First-principles data

compound & case & method & remark & result \\
\hline
Al(Me-amd)I adsorbed on Al-terminated Ni2Al3(10-11) & Me-amd: N,N'-dimethylacetamidinate & rev-vdW-DF2 & - & adsorption-induced work function shift Δφ for a surface area of 1.21 nm² per adsorbate 0.24 eV; highest harmonic vibrational frequency of the adsorbate 3007 1/cm \\
ClF3 adsorbed on bare Ti(0001) & coverage 0.84 per nm², reacted: split into Cl (on Ti) and 3 × F (on Ti), 3 Cl-F bonds opened & r²SCAN+rVV10 & the slab's magnetism is unchecked; the slab's magnetism is probably much exaggerated & adsorbate-induced work function change -0.01 eV; adsorbate magnetic moment, Hirshfeld spin analysis, magnitude 0.23 Bohr magnetons \\
Al(CH3)3/Al-terminated Al3Ti(110) with an Ti precoverage of 17.9 nm⁻² & in-plane cell area 1.4 nm² & rev-vdW-DF2 & the surface itself rearranges; the program warned about an electronic state; an adsorbed state may be short-lived; it may split as it lands & change in work function due to adsorption -0.31 eV; highest harmonic vibrational frequency of the adsorbate 3023 1/cm \\
Ti(HCl)(NH2)CpCl2 adsorbed on N/Ti-terminated TiN(100) & - & rev-vdW-DF2 & some starts fell apart, so it may be short-lived & adsorption-induced work function shift Δφ for a surface area of 1.34 nm² per adsorbate 0.63 eV \\
Cu(P(CH3)3)Cp adsorbed on Al-terminated θ-CuAl2(001) precovered with 15.9 Al per nm² & in-plane cell area 1.83 nm² & rev-vdW-DF2 & - & change in work function due to adsorption -0.71 eV; highest harmonic vibrational frequency of the adsorbate 3129 1/cm \\